DFT results

* Ge2TeSe4S2 [Cm]: DFT-LDA (remark: doubtful: it includes the strain energy of another functional's geometry) energy of mixing from Ge2TeSe6 and Ge2TeS6 in the C2/m structure 15.49 meV/atom